First-principles data

We ran PET-OMat-S (machine-learned potential) on ZrSnO4 (space group I-4m2) and found that its lowest optical phonon at the zone centre (negative if imaginary) is 136.1 cm⁻¹, its mean lattice thermal conductivity at 300 K is 15.44 W/(m K), its lattice thermal conductivity across the c axis at 300 K is 18.47 W/(m K), its lattice thermal conductivity along the c axis at 300 K is 9.367 W/(m K) and its mean lattice thermal conductivity at 300 K with a single isotope of each element is 15.66 W/(m K).